Simulation summary

HSE06 predicts that AgSb$_2$ (P$\bar{3}$m1) has a density of states within about 0.2 eV of the Fermi level of 0.385 states/eV per atom.